{"formula": "α-cristobalite SiO2(101) with 4.9 single silanols per nm²", "case": "band of the O-H stretch of hydrogen-bonded OH bonded to Si (the higher in wavenumber of 2 such; one mode per cell) at the reacting site after the step O-H* + SiMe3(NC4H8) → O-SiMe2(NC4H8)* + CH4, 1.6 nm² cell", "xc": "rev-vdW-DF2", "remark": "not checked against measurements; the product may have lower forms", "surface-normal component of the infrared intensity per cell [km/mol]": 0.9}
{"formula": "β-Si3N4(0001) with NH2 and NH coverages of 6.0 and 6.0 nm⁻²", "case": "band of the antisymmetric C-H stretch of CH3 bonded to N (the higher in wavenumber of 2 such; one mode per cell) at the reacting site before the step N-Hf(NH2)(NEtMe)2* + NH3 → N-Hf(NH2)2(NEtMe)* + HNEtMe (earlier: Hf(NEtMe)4 binds at N-H and loses NEtMe as HNEtMe, then NH3 replaces the grafted group's NEtMe with NH2, releasing HNEtMe), in-plane cell area of 1.5 nm²", "xc": "DFT (PBEsol)", "remark": "not checked against measurements; rough, from few k-points", "IR intensity per cell summed over both in-plane directions [km/mol]": 16}
{"formula": "a-InGaZnO4 terminated by OH at an areal density of 6.9 nm⁻²", "case": "band of the antisymmetric C-H stretch of CH3 bonded to C (6 modes per cell) at the reacting site after the step O-H* + Si(OEt)4 → O-Si(OEt)3* + EtOH, in-plane cell area of 1.2 nm²", "xc": "DFT (PBEsol)", "remark": "not checked against measurements; one small patch, and a learned potential made the glass; the product may have lower forms", "surface-normal component of the infrared intensity per cell [km/mol]": 27}
{"formula": "adsorbate-free Si(100) with tilted dimers in a p(2×2) arrangement", "case": "band of the torsion of CH3 bonded to N (one mode per cell) at the reacting site after the step Hf(NEtMe)4 → Hf(NEtMe)3* + NEtMe*, in-plane cell area of 1.2 nm²", "xc": "r²SCAN+rVV10", "remark": "not checked against measurements; the product may have lower forms", "surface-normal component of the infrared intensity per cell [km/mol]": 0.0}